Mg2CoGaGe2(0 0 1) surface (P-4m2), treated as non-magnetic / DFT-r2SCAN / surface formation energy: 0.7 J m⁻²
NiCu2Al6 (I4/mmm), (105) surface, no spin / DFT-r2SCAN / surface formation energy: 1.5 J m⁻²
Ta4W3Sn (Im-3m) / r2SCAN+rVV10 / shear modulus: 107 GPa / elastic modulus (E): 280 GPa
LiCu2 (Fd-3m) / DFT-r2SCAN / total magnetic moment per atom: 0.0 μ_B/atom
TiNbTe4 (P2/m) / r2SCAN+D4 / total magnetic moment per atom: 0.0 μ_B/atom
MgIn3ON3 (Pmc21), (210) surface / r2SCAN+rVV10 / surface formation energy: 1.5 J m⁻²
K2LiP9 (P1), temperature: 300 / Boltzmann equation in PET-MAD, on a structure that the potential relaxed and DFT didn't / average lattice thermal conductivity at room temperature from the Boltzmann transport equation with a machine-learned potential: 0.25 W m⁻¹ K⁻¹ / MLIP-BTE average κ_lat at room temperature with no isotope scattering: 0.25 W m⁻¹ K⁻¹ / mean ratio of phonon linewidth to phonon frequency at room temperature from the Boltzmann equation with MLIP force constants: 7.39 % / relative weight of the Wigner coherence term in κ_lat at room temperature (BTE with an ML interatomic potential): 60.48 % / 4ph share of the total scattering rate of heat-carrying phonons at room temperature (phonon BTE with an ML potential): 16.6 % / mean free path above which phonons carry half of the heat at room temperature (Boltzmann transport, machine-learned potential): 4.9 nm
ordered Mg2.5Zn0.5SbAs (P3m1), temperature: 300, bands: hse06, carriers: electrons, doping: 19 / perturbation theory (r2SCAN) / high-frequency dielectric constant ε∞ used in the AMSET calculation: 11.5
Li2In3Si2As (Imm2) / DFT-r2SCAN / average volume per atom: 22 Å3/atom
RuN3F2 (C2/m), (60-5) surface / r2SCAN+rVV10 / surface formation energy: 0.1 J m⁻²
CaBeSiO4 (I-4) / a learned potential, at 300 K with vibrations, on a structure that the potential relaxed and DFT didn't / vibrationally corrected equilibrium volume at room temperature (machine learning interatomic potential): 11.54 Å3/atom
Cs2MgHg2Te4 (Ibam) / r2SCAN+rVV10 / average volume per atom: 38 Å3/atom